{"formula": "ZrPtGe2", "sg": "Pmn21", "xc": "GGA-PBEsol", "lattice constant a [Å]": 4.077, "lattice constant b [Å]": 6.187, "lattice constant c [Å]": 5.511, "density [g/cm³]": 10.31, "mean distance to the nearest neighbour [Å]": 2.588, "shortest distance between two atoms [Å]": 2.532}
{"formula": "indium", "case": "slab cut parallel to the (10-11) plane, about 12 Å thick", "xc": "PBE+rVV10L", "remark": "doubtful: the k-mesh, or the interpolation on it, may be too coarse", "density of states within about 0.2 eV of the Fermi level [states/eV per atom]": 0.500}
{"formula": "CuCr2Se4", "sg": "Fd-3m", "case": "neutral N interstitial, 28-atom cell", "xc": "DFT-LDA", "density of states within about 0.4 eV of the Fermi level [states/eV per atom]": 0.373, "spin polarisation near the Fermi level [%]": 51.08, "net spin moment of the cell [μB]": 19.03, "largest spin moment on one atom [μB]": 2.500}
{"formula": "delafossite silver aluminate", "sg": "No. 166", "case": "neutral Ag vacancy, 28-atom cell", "xc": "TPSS", "net spin moment of the cell [μB]": 1, "largest spin moment on one atom [μB]": 0.094}